Q: What does DFT-PBEsol give for ScCoGe (space group Pnma)?
A: The shear modulus of elasticity is 73 GPa and the Young's modulus is 188 GPa.

Q: What does DFT-r2SCAN give for TaTi7N8 (space group Fm-3m, #225)?
A: The shear modulus of elasticity is 199 GPa and the Young's modulus is 489 GPa.

Task: estimate the r²SCAN+U result for AgPS (space group Pnma, #62).
Answer: shear modulus of elasticity 19 GPa and Young's modulus 51 GPa

Task: estimate the r²SCAN+rVV10 result for TlSbP2Se6 (space group P21, #4).
Answer: shear modulus of elasticity 10 GPa and Young's modulus 26 GPa

Task: estimate the DFT (LDA) result for AgZrSc2 (space group Fm-3m, #225).
Answer: shear modulus of elasticity 21 GPa and Young's modulus 59 GPa

Task: estimate the DFT-r2SCAN result for ε-Cu15Si4.
Answer: shear modulus of elasticity 63 GPa and Young's modulus 168 GPa

Q: What does DFT-r2SCAN give for Zn3Ti3N (space group Fd-3m, #227)?
A: The shear modulus of elasticity is 101 GPa and the Young's modulus is 247 GPa.

Task: estimate the DFT-r2SCAN result for InZr (space group P4/mmm, #123).
Answer: shear modulus of elasticity 55 GPa and Young's modulus 140 GPa

Task: estimate the DFT-r2SCAN result for L10 FePd (space group P4/mmm).
Answer: shear modulus of elasticity 72 GPa and Young's modulus 192 GPa

Task: estimate the r²SCAN+rVV10 result for Ag3La2RbTe8 (space group P4mm, #99).
Answer: shear modulus of elasticity 13 GPa and Young's modulus 36 GPa

Task: estimate the r²SCAN+rVV10 result for Nb2Se9 (space group P-1, #2).
Answer: shear modulus of elasticity 12 GPa and Young's modulus 30 GPa

Task: estimate the DFT-r2SCAN result for Pt7MgGe2 (space group I4/mmm, #139).
Answer: shear modulus of elasticity 60 GPa and Young's modulus 163 GPa